formula; symmetry; system; method; remark; result
InAu2Ca; Fm-3m, #225; Ca_{Au}^{0}, 32-site supercell; AM05; -; average DOS within approximately ±0.4 eV of the Fermi level 0.406 states/eV per atom
Ag5Pt; P4/mmm, #123; Va_{Ag}^{0} (site 2 of 3), 24-site supercell; r2SCAN+D3(BJ)-ATM; -; average DOS within approximately ±0.4 eV of the Fermi level 0.347 states/eV per atom
AgIrSc2; P4/mmm, #123; Pt_{Ag}, on 1 of 8 sublattice sites; HSE12s; -; average DOS within approximately ±0.4 eV of the Fermi level 0.438 states/eV per atom
Sn2Al3CoZr3; P31m, #157; Co_{Sn}^{0}, 27-site supercell; hybrid DFT (HSE06); -; "average DOS within approximately ±0.4 eV of the Fermi level 0.320 states/eV per atom; spin polarization P close to the Fermi level 21.41 %; total spin magnetic moment of the cell 5.796 μ_B; maximum spin magnetic moment on a single atom 1.750 μ_B"
Nb2PdS6; C2/m, #12; -; DFT (LDA); -; average DOS within approximately ±0.4 eV of the Fermi level 0.176 states/eV per atom
MnHg3Se4; P-43m; -; MVS; -; "average DOS within approximately ±0.4 eV of the Fermi level 0.008 states/eV per atom; maximum spin magnetic moment on a single atom 4.414 μ_B"
D03 AlCu3; -; Hg_{Al}, on 1 of 8 sublattice sites; DFT (LDA); -; average DOS within approximately ±0.4 eV of the Fermi level 0.261 states/eV per atom
MgTi2O4; I41/amd; Cu substituting for Mg, 1 in 4; PBEsol+U; doubtful: the cells may differ in a second way, such as a distortion that only some of them made, so their differences needn't come from the stated change; average DOS within approximately ±0.4 eV of the Fermi level 0.366 states/eV per atom
Sc2La2Ge2N; I4/mmm, #139; Va_{Sc}^{0}, 35-site supercell; r2SCAN+SOC; -; average DOS within approximately ±0.4 eV of the Fermi level 0.476 states/eV per atom
SnSi5CGe5; Pmm2; neutral Si vacancy (site 1 of 5), 48-atom cell; hybrid DFT (HSE06); -; average DOS within approximately ±0.4 eV of the Fermi level 0.148 states/eV per atom
La5Ga2Sn; I4/mcm; neutral La vacancy (14-fold site), 32-atom cell; DFT (r2SCAN); -; average DOS within approximately ±0.4 eV of the Fermi level 0.997 states/eV per atom
MAX-phase GaTi2C; -; B_{C}, on 1 of 8 sublattice sites; r2SCAN+D3(BJ)-ATM; -; average DOS within approximately ±0.4 eV of the Fermi level 0.378 states/eV per atom
In3Ni2; P-3m1, #164; Ti_{In} (11-fold site), on 1 of 18 sublattice sites; hybrid DFT (HSE06); -; average DOS within approximately ±0.4 eV of the Fermi level 0.284 states/eV per atom
W2NbC3; P-6m2, #187; B_{C} (next to 6 W), on 1 of 12 sublattice sites; optB88-vdW; -; average DOS within approximately ±0.4 eV of the Fermi level 0.466 states/eV per atom
Zr5GaSn3; P63/mcm; As substituting for Sn, 1 in 12; r2SCAN+SOC; -; average DOS within approximately ±0.4 eV of the Fermi level 0.576 states/eV per atom
TaIr8Al27; Cm; close pair; DFT (r2SCAN); -; average DOS within approximately ±0.4 eV of the Fermi level 0.150 states/eV per atom